Formula; Case; Functional; Remark; Result
initially bare NiSi(010) surface (Pnma, shortest axis b) at an adsorbed H coverage of 21.3 nm⁻²; periodic surface cell, 1.13 nm² in area; r2SCAN+rVV10; "a rebuilt layer, which a real surface needn't reach; from a provisional projection; the starting surface has a lower form"; "initial average ICOHP of the back bonds to nickel and silicon left intact by the modification, for surface silicon that binds 1 of the introduced hydrogen atoms -2.10 eV; mean ICOHP of the retained back-bonds between surface Si bound to 1 newly introduced H and its Ni and Si neighbours, following modification -2.09 eV"
CH3C(C)CHCCH2(a) → CH3C(C)CH(a) + CH2C(a) on the ruthenium (0001) surface; -; RPBE//rev-vdW-DF2; -; activation energy from the adsorbed reactant 0.67 eV